We ran GGA-PBE on a CaGaGeH(11-20) slab (P3m1) (6.2 Å slab) and found that its surface energy γ is 0.7 J/m2. When a gold(001) slab (Fm-3m) (10.2 Å slab) is calculated with GGA-PBE (remark: doubtful: it includes the strain energy of another functional's geometry), the surface energy γ is 1.2 J/m2. In experiments on Au (Fm-3m), the mean surface energy is 1.37 J/m² (measurement temperature uncertain). We ran r²SCAN on the (110) surface of TiTaC2 (P4/mmm) (6.6 Å film) and found that its surface energy γ is 1.7 J/m2. We ran r²SCAN on the (11-20) surface of hcp Y (P63/mmc) (9.0 Å film) (remark: doubtful: it includes the strain energy of another functional's geometry) and found that its surface energy γ is 1.1 J/m2. We ran AM05 on the (110) surface of B2 NiAl (Pm-3m) (16.2 Å film) (remark: doubtful: it includes the strain energy of another functional's geometry) and found that its surface energy γ is 2.0 J/m2. When the (11-20) surface of CdPbSSe (R3m) (8.1 Å film) is calculated with PET-OMAD-S (machine-learned potential), the surface energy γ is 0.4 J/m2. We ran LDA on an ordered Zr0.5Ti0.5O2(100) slab (P2_1) (9.7 Å slab) and found that its surface energy γ is 1.6 J/m2. When the (110) surface of CuSi2N3 (Cmc21) (14.2 Å film) is calculated with r²SCAN, the surface energy γ is 1.7 J/m2. When a PtPdSe2S2(001) slab (P2_1/c) (5.6 Å slab) is calculated with LDA, the surface energy γ is 0.5 J/m2. When a Tl2CdGeTe4(100) slab (I-42m) (8.3 Å slab) is calculated with MACE-MPA-0 (machine-learned potential), the surface energy γ is 0.1 J/m2. When the (11-20) surface of K4PtPd (R-3m) (5.4 Å film) is calculated with vdW-DF (remark: doubtful: it includes the strain energy of another functional's geometry), the surface energy γ is 0.3 J/m2. We ran PET-MAD-S 1.6 (machine-learned potential) on a chalcostibite copper antimony disulphide(010) slab (5.7 Å slab) and found that its surface energy γ is 0.4 J/m2. We ran optB88-vdW on a LiBiSeTe(100) slab (Pmn2_1) (8.9 Å slab) (remark: doubtful: it includes the strain energy of another functional's geometry) and found that its surface energy γ is 0.4 J/m2. We ran r²SCAN on an intermetallic CaBi2(110) slab (Cmcm) (9.1 Å slab) (remark: doubtful: it includes the strain energy of another functional's geometry) and found that its surface energy γ is 0.5 J/m2. When an intermetallic TiPd2Zn(110) slab (P4/mmm) (6.8 Å slab) is calculated with GGA-PBE (remark: doubtful: it includes the strain energy of another functional's geometry), the surface energy γ is 1.4 J/m2. When an intermetallic Sc3Al(111) slab (Pm-3m) (12.6 Å slab) is calculated with PET-OMat-S (machine-learned potential), the surface energy γ is 1.2 J/m2. When the (100) surface of HfTiO4 (C2/m) (10.1 Å film) is calculated with PET-OMAD-S (machine-learned potential), the surface energy γ is 1.0 J/m2. When a chalcopyrite copper aluminium disulphide(110) slab (9.4 Å slab) is calculated with GGA-PBE, the surface energy γ is 0.5 J/m2. We ran LDA on a caesium hexachlorogermanate(111) slab (Fm-3m) (11.4 Å slab) and found that its surface energy γ is 0.1 J/m2. We ran GGA-PBEsol on the (001) surface of orthorhombic LaGaO3 (Pnma) (8.3 Å film) and found that its surface energy γ is 1.2 J/m2. We ran PW91 on a copper(111) slab (Fm-3m) (12.4 Å slab) (remark: doubtful: it includes the strain energy of another functional's geometry) and found that its surface energy γ is 1.3 J/m2. When Cu (Fm-3m) is measured, the mean surface energy is 1.67 J/m². When a 4H hexagonal metallic silver(0001) slab (12.1 Å slab) is calculated with PET-OMat-S (machine-learned potential), the surface energy γ is 0.7 J/m2. As measured, Ag (Fm-3m) has a mean surface energy of 1.13 J/m² (solid-vapor). We ran r²SCAN on an intermetallic ZrGa3(100) slab (I4/mmm) (3.9 Å slab) (remark: doubtful: it includes the strain energy of another functional's geometry) and found that its surface energy γ is 1.5 J/m2. When the (010) face of platinum nickel silicide (PtNiSi2) (Pmc2_1) (5.8 Å slab) is calculated with MACE-MPA-0 (machine-learned potential), the surface energy γ is 1.8 J/m2.